| crystal | space group | system | theory | remark | result |
|---|---|---|---|---|---|
| amorphous Ga-Zn oxide (Ga:Zn = 1:5) | - | O atom (bonded to 1 Ga and 3 Zn; 3.39 Å from the defect) at interstitial H (charge -1; as a hydroxyl; nearest metals Zn at 2.2 Å, Zn at 2.3 Å, Zn at 2.3 Å, Zn at 2.4 Å and Zn at 2.5 Å) | DFT (r2SCAN) | such values missed their lab check; a learned potential made the glass; it may ionize in a larger cell; metals trap two of the electrons, and in HSE06 such forms are almost never as stable as charge +1 | NQCC C_Q for ¹⁷O 1.44 MHz; EFG tensor asymmetry 0.46 |
| cubic ordered InAs₀.₂₅P₀.₇₅ | P4̄3m | Fe at an interstitial site, an ordered alloy | hybrid DFT (HSE06) | a lower state may be missing; this method missed its lab check on levels | ZPL energy for hole capture by the +1 charge state 0.64 eV; Franck-Condon shift d_FC for capture of a hole by a center of charge +1 0.20 eV; mean phonon energy E_ph for capture of a hole by the +1 charge state 24 meV; lower bound on the electron–phonon coupling strength (Huang–Rhys S) for hole capture at defect charge +1 8.0; classical energy barrier for hole capture by multiphonon emission at charge +1 0.25 eV; peak photon energy emitted if hole capture by the +1 charge state is radiative 0.45 eV |
| cubic O₃Y₂ | Ia3̄ | O monovacancy next to Y-site Si, charge +2, spin 1/2, on the Y site with 6 O at a mean 2.28 Å, about C1 symmetry, nucleus: Si with 4 O at 1.68 to 1.69 Å, part of the defect, 3.74 Å from the atom with the most spin | hybrid DFT (HSE06) | the isotropic part lacks core polarization | isotropic hyperfine interaction with the ²⁹Si nucleus 3.12 MHz; axial component b of the ²⁹Si hyperfine tensor (A∥ = a + 2b) -0.30 MHz |
| the reaction SiH3CH3* → CH3* + SiH3* on Si-terminated CoSi2(111) precovered with 2.7 Me-amd per nm² | - | 1.49 nm² cell, Me-amd: N,N'-dimethylacetamidinate | harmonic transition-state theory on r2SCAN+rVV10//rev-vdW-DF2 | the same calculation in rev-vdW-DF2 missed its lab check on clean surfaces' barriers; the layer rearranges into a lower form than its reference; the layer has a lower arrangement that the search missed; counts from the reactant's rearranged layer; the top may be too high, as its layer is in a higher form than the reactant's; the barrier may be too low, as DFT didn't follow the whole path | log₁₀ of the forward rate constant k_f (s⁻¹) at 200 °C -9.0; log₁₀ of the forward rate constant k_f (s⁻¹) at 300 °C -5.1; log₁₀ of the forward rate constant k_f (s⁻¹) at 400 °C -2.4 |
| ZrSi2 | Cmcm | interstitial C, under 1 bar each of CH4 and H2, if no compound forms | r2SCAN+rVV10 on rescaled r2SCAN geometries | not checked against measurements | base-10 logarithm of the solid solubility of carbon at 100 °C in atoms per matrix atom -43.3; base-10 logarithm of the solid solubility of carbon at 400 °C in atoms per matrix atom -21.9; base-10 logarithm of the solid solubility of carbon at 800 °C in atoms per matrix atom -11.7 |
| cubic SZn | - | S monovacancy, net spin 0 μB at charge 0 and 1 μB at charge -1 | HISS | such values missed their lab check | vertical optical transition energy for electron ionization at q = -1 1.32 eV; photon energy of vertical emission on hole capture at charge -1, if radiative 2.60 eV |
| AlH(CH₃)₂(ad) → Al(CH₃)₂(ad) + H(ad) on Al/Sc-terminated Al₃Sc(111) precovered with 10.3 × 10¹⁴ Sc atoms/cm² | - | 1.16 nm² cell | optB88-vdW//rev-vdW-DF2 | the same calculation in rev-vdW-DF2 missed its lab check on clean surfaces' barriers; the program warned about an electronic state | reverse barrier referenced to the products adsorbed separately 0.66 eV |
| a-InGaZnO₄ with OH coverage of 6.9 nm⁻² | - | C atom (in C12H33HfN4; bonded to 3 H and N; one of 4 alike) of reacted Hf(NEtMe)4 (turned into C12H33HfN4 (with H from the slab, on Ga and O)), coverage 0.43 per nm² | HSE06 ΔSCF on r2SCAN+rVV10 geometries | its lab check passed, but had no case like this; one small patch, and a learned potential made the glass; the surface is metastable, as it has a lower form; other products may be lower | C 1s BE (vs. E_vac of the adsorbate-free surface, one-point calibration to experiment) 290.11 eV |
| monoclinic Ga₂O₃ | - | O interstitial next to Ga-site Ge, charge 0, spin 1/2, on the Ga site with 4 O at a mean 1.84 Å, about C1 symmetry, nucleus: Ga with 6 O at 1.94 to 2.10 Å, 2.9 Å from the atom with the most spin | hybrid DFT (HSE06) | this charge is never the stable one; the isotropic part lacks core polarization | A_iso(⁶⁹Ga) -24.9 MHz; ⁶⁹Ga anisotropic hyperfine parameter b (A∥ = a + 2b) -0.52 MHz |
| β-Si₃N₄(0001) surface with 6.0 NH₂/nm² and 6.0 NH/nm² | - | reaction Ga-N-H* + TiCl4 → Ga-N-TiCl3* + HCl (next cycle's ligand exchange; following N-H* + GaMe3 → N-GaMe2* + CH4 and then N-GaMe2* + NH3 → N-GaMe(NH2)* + CH4 and then N-GaMe(NH2)* + NH3 → N-Ga(NH2)2* + CH4; the grafted Ga is bonded to one N and one NH2 of the surface), 1.50 nm² cell | RPBE//r2SCAN+rVV10 | not checked against measurements | adsorption energy prior to reaction (negative values indicate binding) -0.88 eV; ΔE_rxn (separated reactants → separated products) 0.21 eV; reaction energy from separated reactants to separated products at the most favorable site found -0.04 eV; reaction energy ΔE_r before product desorption, referenced to the separated reactants -0.18 eV; gaseous product desorption energy 0.39 eV |
| Mo | Im-3m | cleavage through a sheet of Pb on Mo sites in the (100) plane, 2.52 Pb per nm² or 1 per 4 primitive cells of the plane, neutral cell, cut between atomic planes 1.58 Å apart | DFT (r2SCAN) | r2SCAN probably overstates the clean faces' magnetism | unrelaxed E_sep (opening δ = 0.25 Å) 0.378 J/m²; unrelaxed E_sep (opening δ = 0.45 Å) 0.972 J/m²; unrelaxed E_sep (opening δ = 0.65 Å) 1.657 J/m²; unrelaxed E_sep (opening δ = 0.9 Å) 2.503 J/m²; unrelaxed E_sep (opening δ = 1.4 Å) 3.892 J/m²; unrelaxed W_sep at large separation 6.093 J/m² |
| In-Ga-Zn oxide (amorphous, 2:3:1 metal atomic ratio) | - | metal with a share of the trapped electrons at an O vacancy (charge 0) | LAK on r2SCAN geometries | such values missed their lab check; a learned potential made the glass; some sites include a lasting rearrangement of the glass | average absolute value of e²qQ/h (C_Q) for ⁷¹Ga at 32 such sites occupied by gallium 19.5 MHz; lower end of the range of unsigned ⁷¹Ga quadrupole couplings C_Q at 32 such gallium sites 4.9 MHz; ⁷¹Ga nuclear quadrupole coupling constant C_Q (largest absolute value, 32 sites with Ga in that position) 40.8 MHz; 1σ spread of the ⁷¹Ga NQCC (C_Q, absolute value) across 32 Ga-occupied sites 8.0 MHz; average absolute C_Q of ⁷¹Ga, 29 sites with 3 O neighbours 19.6 MHz; average absolute C_Q of ⁷¹Ga, 3 sites with 4 O neighbours 18.3 MHz |